{"formula": "Ti3InS6", "sg": "R-3", "case": "neutral Ti vacancy (site 1 of 2), 40-atom cell", "xc": "hybrid DFT (HSE06)", "remark": "doubtful", "density of states N(E) averaged over approximately E_F ± 0.4 eV [states/eV per atom]": 0.096}
{"formula": "triclinic Ga₂Al₂N₃As", "sg": "P1", "case": "substitutional S on the As site (next to 1 Al and 3 Ga), 1-in-4 replacement", "xc": "DFT (PBEsol)", "density of states N(E) averaged over approximately E_F ± 0.4 eV [states/eV per atom]": 0.104}
{"formula": "hexagonal Nb₂WCN₂", "sg": "P6̄m2", "case": "neutral missing C atom, supercell of 24 atoms", "xc": "DFT (r2SCAN)", "density of states N(E) averaged over approximately E_F ± 0.4 eV [states/eV per atom]": 0.354}
{"formula": "cubic Zn₃CuS₄", "sg": "P4̄3m", "xc": "hybrid DFT (HSE06)", "remark": "doubtful: the average over energy may be far from the value at the Fermi level itself, and can even change the other way", "density of states N(E) averaged over approximately E_F ± 0.4 eV [states/eV per atom]": 0.459}
{"formula": "tetragonal HfRh₂Ga", "sg": "P4/mmm", "case": "neutral N in an interstitial position, supercell of 32 atoms", "xc": "BEEF-vdW", "density of states N(E) averaged over approximately E_F ± 0.4 eV [states/eV per atom]": 0.420}
{"formula": "monoclinic Zr₁₀AlSnSb₄", "sg": "C2", "xc": "DFT (PBEsol)", "density of states N(E) averaged over approximately E_F ± 0.4 eV [states/eV per atom]": 0.740}
{"formula": "tetragonal Mg₉In₂Sn", "sg": "P4/mmm", "case": "neutral In self-interstitial, supercell of 24 atoms", "xc": "TPSS", "density of states N(E) averaged over approximately E_F ± 0.4 eV [states/eV per atom]": 0.391}
{"formula": "W2MoSiC4", "sg": "P3m1", "case": "neutral Si-on-Mo antisite, 32-atom cell", "xc": "hybrid DFT (HSE06)", "density of states N(E) averaged over approximately E_F ± 0.4 eV [states/eV per atom]": 0.370}